Simulation summary

Compound; System; Theory; Remark; Shortest bond length O-Hf [Å]; Longest bond length O-Hf [Å]; Bond length O-Zr (to the adsorbate) [Å]
hydroxylated (-111) face of monoclinic-phase HfO2 bearing 2.3 terminal and 2.3 bridging OH groups per square nanometer; "surface O atom (bonded to 2 Hf, and to Zr of the adsorbate; 0.6 Å below the adsorbate-free surface's top heavy atom) beside the adsorbed product of the step O-H* + O-Zr(OH)3* → (O)2Zr(OH)2* + H2O (earlier: ZrCl4 binds at O-H and loses Cl as HCl, then H2O replaces the grafted group's Cl with OH, releasing HCl (three times)), adsorbate coverage of 0.76 per nm²"; r2SCAN+rVV10; the product may have lower forms; 2.07; 2.25; 1.95